Computed values

crystal, space group, system, theory, remark, result
Si(001) with an overlayer of Si4O5N2, -, "Si dangling bond (backed by two N and one O) with added OH (charge 0; 4.2 Å into the amorphous Si4O5N2 from the interface; nearest its centre are O at 0.5 Å, H at 1.0 Å and Si at 1.3 Å) in a stack", PBEsol on HSE06 geometries, atoms' shifts narrowly missed their lab check; one small model of the interface, initial-state contribution to the defect-induced Si 2p binding-energy shift of an atom 1.3 Å from the defect's center 0.44 eV; initial-state contribution to the defect-induced O 1s binding-energy shift of an atom 2.1 Å from the defect's center 0.13 eV; initial-state contribution to the defect-induced N 1s binding-energy shift of an atom 2.4 Å from the defect's center 0.01 eV; initial-state contribution to the defect-induced O 1s binding-energy shift of an atom 2.5 Å from the defect's center 0.26 eV; initial-state contribution to the defect-induced N 1s binding-energy shift of an atom 2.6 Å from the defect's center 0.04 eV; initial-state contribution to the defect-induced Si 2p binding-energy shift of an atom 2.8 Å from the defect's center 0.17 eV
CuAu-I ordered InGaAs2, #115, "Pd-on-Ga substitution, ordered alloy, lowest-energy configuration for each charge state", r²SCAN, the spin is unsure; not checked against measurements, "relaxation volume in charge state 0 -2.2 Å3; dE_f/dε for biaxial strain in the (001) plane, tension positive, q = 0 -79 meV/%; strain coefficient of the formation energy (tension positive) for uniaxial loading along [100] of the tetragonal cell with free lateral relaxation, most negative or least positive over orientations, charge 0 -74 meV/%; max ∂E_form/∂ε for uniaxial stress along tetragonal [100], tension positive, maximum taken over orientations, charge state q = 0 -4 meV/%"
HCOO adsorbed on Ru(0001) precovered with 3.1 Me-amd per nm², -, "1.59 nm² cell, Me-amd: N,N'-dimethylacetamidinate", optB88-vdW//rev-vdW-DF2, the same calculation in rev-vdW-DF2 missed its lab check on clean surfaces; the clean surface's cell may differ in width, shift in adsorption energy vs. the clean surface (positive if weaker) 0.36 eV
α-cristobalite SiO2(101) with 4.9 single silanols per nm², -, "band of the umbrella of CH3 bonded to Si (3 modes per cell) at the reacting site before the step O-SiMe3* + MoO2Cl2 → O-MoO2Cl* + SiMe3Cl (earlier: SiMe3(NMe2) binds at O-H and loses NMe2 as HNMe2), 1.6 nm² cell", r²SCAN+rVV10, such values missed their lab check in r2SCAN+rVV10, intensity-weighted centroid of the harmonic frequencies 1272 cm⁻¹; harmonic wavenumber after deuteration (H → D) 1013 cm⁻¹
a regular Ge-O bond near the interface of GeO2 on Ge(001), -, "1.4 Å into the amorphous GeO2 from interface 1, total charge 0, reaction: Ge-O + H2 → Ge-H + H-O", HSE06 + transition-state theory with a kT/h prefactor, one path at one site in one model; may include a change elsewhere in the stack; not checked against measurements, log₁₀ of the forward reaction rate (s⁻¹) including zero-point energy at 125 °C -6.6; log₁₀ of the forward reaction rate (s⁻¹) including zero-point energy at 400 °C 1.6; log10(k_rev/s⁻¹) with zero-point energy correction at 125 °C -8.0; log10(k_rev/s⁻¹) with zero-point energy correction at 400 °C 0.8
zinc-blende ZnS, F-43m, "P on S's site, net spin 0 μB at charge +3 and 1 μB at charge +2", r²SCAN, it has rearranged away from the named sites; one charge is never the lowest (negative U); one charge would lose its carrier to a band; such energies were too low in their lab check, "Eem^vert (e⁻ capture, initial q = +3) 0.95 eV; vertical optical ionization energy, hole to the valence band, initial charge state +3 1.76 eV"
AlP (F-43m) with S on 1.56% of the P sites (3.8×10²⁰ cm⁻³), -, "periodic array of neutral dopants, at the undoped r2SCAN lattice, no spin-orbit coupling", HSE06 on r²SCAN geometries, this method missed its lab check, theoretical dopant-induced band-gap change ΔEg between host-derived band edges -0.022 eV
hydroxylated monoclinic HfO2(-111) with 2.3×10¹⁴ cm⁻² terminal and 2.3×10¹⁴ cm⁻² bridging OH groups, -, "reaction O-H* + Sb(OEt)3 → O-Sb(OEt)2* + EtOH (first ligand exchange), 1.31 nm² supercell", r²SCAN+rVV10, other bonds change too, ZPE shift of the initial-state adsorption energy (before reaction) 0.03 eV; ΔZPE of reaction (separated reactants → separated products) -0.02 eV
wet chemical oxidation of the Ge-S bond in GeS2 (cluster model GeH2(OH)-SGeH3) by aqueous H2O2, -, "3 extra explicit H2O, [etchant] = 1 M, multistep oxidation pathway", PBE0-D3(BJ)/SMD//B3LYP-D4, "this method missed its lab check; B3LYP-D4 and ωB97M-V disagree, so the saddle may be misplaced", common logarithm of the transition-state theory (TST) rate per bond per second in 1 molar etchant at 25 °C -10.0
bixbyite Y2O3(111) ALD starting surface with 3.1 bridging hydroxyls (OH) per nm², -, "reaction O-H* + O-Y(C5H5)2* → (O)2Y(C5H5)* + CpH (later ligand exchange; following O-H* + YCp3 → O-Y(C5H5)2* + CpH; the grafted Y is bonded to one O and one OH of the surface), 1.94 nm² supercell", ωB97M-V//r²SCAN+rVV10, r2SCAN+rVV10 missed its lab check on barriers, "E_act 2.07 eV; Ea,rev (from adsorbed products) 0.29 eV"
(0001) surface of β-Si3N4 with 6.0 NH2 nm⁻² and 6.0 NH nm⁻², -, "etch step (*N)2(*NH)SiF + HF(g) + NH3(g) → (*N)(*NH)SiF2 + *NH + NH3(g) (HF breaking the Si-N back bond (to *N), with NH3 as the proton's relay), 1.50 nm² supercell", HSE06-D3(BJ)//r²SCAN+rVV10, not checked against measurements; a better way to the gas may need less, desorption energy of the product molecule 0.22 eV
"amorphous multicomponent oxide with In, Ga and Zn cations in a mole ratio of 2:3:1", -, "In atom (neighbours O at 2.06, 2.13, 2.14, 2.19, 2.26 and 2.53 Å; nearest metal Ga at 3.07 Å; 4.97 Å from the defect) at an O vacancy with one H 4.0 Å away (charge 0; as H on metal; the missing O was bonded to 2 In and 2 Ga; the metals nearest to the vacant site are In at 1.7 Å, Zn at 1.8 Å, Ga at 2.2 Å, Ga at 3.2 Å and Ga at 3.6 Å)", LAK on r²SCAN geometries, not checked against measurements; a learned potential made the glass; it may ionize in a larger cell; the isotropic part lacks core polarization; this form is never the stable one in HSE06, isotropic hyperfine parameter a for In-115 84.0 MHz; principal ¹¹⁵In hyperfine coupling constant of least magnitude 82.0 MHz; principal value of A(¹¹⁵In) with the second-largest magnitude 83.0 MHz; principal hyperfine parameter Aii of ¹¹⁵In (largest in magnitude) 87.0 MHz
monolayer MoS2 capped with amorphous Al2O3, -, added S atom (bonded to 1 S at 2.02 Å and 1 Al at 2.41 Å with an angle of 120°; 0.6 Å into the amorphous Al2O3 from the interface) at S on O's site (charge +2; 0.6 Å into the amorphous Al2O3 from the interface) in a stack, HSE06 ΔSCF on HSE06+D3(BJ) geometries, atoms' shifts narrowly missed their lab check; one small model of the interface; includes a wider rearrangement of the stack; atoms move off their sites; includes this model's interface dipole, S 2p CLS referenced to the mean line inside the monolayer MoS2 without the defect 0.63 eV
4H-SiC (P63mc) with Mg on 6.25% of the C sites (3.0×10²¹ cm⁻³), -, "periodic array of neutral dopants, site beside 4 Si (quasi-cubic), at the undoped r2SCAN lattice, site symmetry 1, no spin-orbit coupling", HSE06 on r²SCAN geometries, "not checked against measurements; the structure may be peculiar to so small a cell; another form is close in energy, and other methods may prefer it", "ΔE_VBM (doped minus undoped, host cores aligned) -0.229 eV; Bloch spectral weight of the VB edge 76 %; fraction of the valence band edge state on magnesium 0.1 %"
a free-standing (110) film of 6 cation layers cut from rutile (P42/mnm) TiO2, -, "2×1 cell, bare, doped with 2 Nd for Ti and 1 O vacancy per 38 Å² cell, dopants in the middle layers", one-shot HSE06 on r²SCAN+rVV10 orbitals and geometries, not checked against measurements, solution energy (taking up hexagonal Nd2O3 and giving off rutile TiO2) 0.430 eV per Nd
reactant complex (RC) for the ligand-exchange reaction WH3Cl2 + AlH3 → WH4Cl + AlH2Cl in the gas phase, -, spin-1/2 state, ωB97X-D3(BJ), -, Al-Cl internuclear distance for the bond formed in going from reactants to products 4.08 Å; Al-Cl Mayer bond order (bond formed by the reaction) 0.00
monoclinic Ga2O3, -, "K-on-Ga substitution, charge +2, spin 2, on the Ga site with 4 O at a mean 1.84 Å, about C1 symmetry, nucleus: O with 3 Ga at 1.86 to 2.01 Å, 5.29 Å from the atom with the most spin", r²SCAN on HSE06 geometries, "a lower, rearranged state exists; the ground state is unsure", ¹⁷O quadrupole coupling constant 2.88 MHz; net spin within the atom's Voronoi cell 0.367 electrons
H2O on Rh(111) in the presence of preadsorbed EtCp (1.9 ligands/nm²), -, supercell area of 1.57 nm², RPBE//rev-vdW-DF2, the same calculation in rev-vdW-DF2 missed its lab check on clean surfaces; the clean surface's cell may differ in width; it binds differently on the clean surface, shift in adsorption energy vs. the clean surface (positive if weaker) -0.02 eV
amorphous ternary oxide containing gallium and zinc in a mole ratio of 1 to 1, -, "O atom (neighbours Ga at 1.80 Å (which has 4 O), Zn at 1.88 Å (3 O), Zn at 1.93 Å (4 O); 2.96 Å from the defect) at an O vacancy holding one H (charge +1; as H on metal; the missing O was bonded to 2 Ga and 1 Zn; nearest metals Zn at 1.9 Å, Ga at 2.0 Å, Ga at 3.1 Å, Zn at 3.3 Å and Zn at 3.5 Å)", r²SCAN, "not checked against measurements; a learned potential made the glass; without the cell's charged background, about 0.2 eV higher per unit of positive charge; with the core hole its sign may differ", initial-state oxygen 1s core-electron binding energy minus its mean value in the film without defects 0.12 eV; change in the atom's initial-state O 1s binding energy on introducing the defect 0.58 eV
"SrO/BaO superlattice (rock salt, (111) orientation)", -, "period of 3 + 1 cation planes, relaxed to zero stress, R-3m, pseudocubic frame with a ≤ b ≤ c", DFT-LDA, the same calculation in r2SCAN+rVV10 missed its lab check, frequency of the soft mode polarized along a 182 cm⁻¹; soft TO mode frequency for E ∥ b 182 cm⁻¹; frequency of the c-polarised soft phonon 182 cm⁻¹; soft-mode fraction of the ionic dielectric constant along a 0.57; soft-mode fraction of the ionic dielectric constant along b 0.57; c-axis soft-mode contribution normalized to the c-axis ionic dielectric constant 0.57
alpha-Al2O3, -, "Ga–Cu defect pair (Ga_Al–Cu_i), charge +2, spin 1/2, about C1 symmetry, nucleus: Cu with 6 O at 1.90 to 2.04 Å and 2 Al at 2.24 to 2.25 Å, part of the defect and with the most spin", PBEsol on HSE06 geometries, -, net spin within the atom's Voronoi cell 0.566 electrons
zinc-blende SiGe, #216, "B–F defect pair (B_Ge–F_i), an ordered alloy, charge -1, spin 1/2, about Cs symmetry, nucleus: Si with 4 Ge at 2.35 to 2.40 Å, 2.35 Å from the atom with the most spin", HSE, this charge is never the stable one; probably depends on the cell's size, net spin within the atom's Voronoi cell 0.037 electrons; atomic s spin population ρs (PAW sphere) 0.006 electrons; Np↑ − Np↓ in the atom's PAW sphere 0.001 electrons; integrated d spin density inside the atomic PAW sphere 0.004 electrons
the reaction Ni(CH2CHCH2)2* → Ni(CH2CHCH2)(CH2CHCH)* + H* on Si-terminated NiSi2(111) precovered with 2.6 N(CH3)2 per nm², -, 1.15 nm² cell, RPBE//rev-vdW-DF2, "the reactant is unbound in this method, so this means little", "intrinsic activation energy of the surface step, from the adsorbed reactant 1.32 eV"
Mo, #229, "F-N complex (off-center substitutional F at the Mo site, interstitial N), 108-site cell, pair separation 2.66 Å, no common host neighbours, F with 4 and N with 5 Mo neighbours", r²SCAN, "not checked against measurements; may include binding to the vacancy beside F; the interaction reaches far, so further shells and periodic images may matter", binding energy Eb (positive values indicate an attractive interaction) 0.816 eV